DFT results

Hg2Mg4SeTe5 (P3m1), -1.6% axial strain in the [11-20] direction / evGW@r2SCAN / theoretical electronic band gap 0.81 eV
FrRb2Ag3As2 (R-3m) / LAK / theoretical electronic band gap 1.65 eV
Ca2PI (R3m) / TASK / me* 0.67 m_e
MgBeGe2As3P (P1) / r²SCAN (remark: doubtful) / me* 0.22 m_e
MgY2GeO6 (R-3) / RPA@r2SCAN / formation energy from the elements -3.14 eV/atom
BaInGa2Ge (Imm2) / PBEsol / bulk modulus K 51 GPa
BN (Fmm2), -2% biaxial strain in the (010) plane / r2SCAN+rVV10 / a-axis lattice constant 2.454 Å / lattice parameter b 6.518 Å / unit-cell edge length c 4.243 Å / D_calc 2.429 g cm⁻³ / average nearest-neighbour interatomic distance 1.415 Å / shortest B–neighbor distance in the first coordination shell 1.415 Å [lab value: unstrained BN (cubic (β), F-43m): density = 3480 kg/m³]
K3BAsP (Cc) / r2SCAN+D3(BJ)-ATM / highest Γ-point phonon frequency of the simulation cell 1085 1/cm / ΔE_mix vs. C2/c K3BP2 and C2/c K3BAs2 -0.205 meV per atom
ZnPbPAs (R3m) / HSE06 / formation energy from the elements -0.05 eV/atom
AlB3SbAs3 (Cm) / PBEsol / ΔE_mix vs. Cm AlB3As4 and Cm AlB3Sb4 55.68 meV per atom
Hf2Zr2C (P-3m1) / rMS-RPBEl / N(E) within ~0.2 eV of EF 0.669 states/eV per atom
YMn2Si2 (I4/mmm) / HSE06 / N(E) within ~0.2 eV of EF 0.243 states/eV per atom / degree of spin polarisation around EF -28.56 % / highest spin magnetic moment among all atomic sites 4.068 μB [lab value: ordered moment = 2.4 μB (for Mn)]
PdSnSe2 (R-3m) / LDA / theoretical electronic band gap 0.00 eV
BeZnGe2N4 (I-4) / PET-OMat-S (machine-learned potential) (remark: without LO-TO splitting) / ω_max(Γ) 725 1/cm
Sr2Pd3In (R-3m), on the lattice of Ca2Pd3In / r²SCAN / average nearest-neighbour interatomic distance 2.858 Å / average nearest-neighbor distance at the 16-coordinate Sr site 3.300 Å
TaNiGe (P-6m2) / MACE-MPA-0 (machine-learned potential) / shear modulus (VRH average) 79.19 GPa / isotropic Young's modulus in the Voigt–Reuss–Hill (VRH) scheme 213.3 GPa / c11 336.4 GPa / c12 172.7 GPa / c13 203.1 GPa / c33 264.8 GPa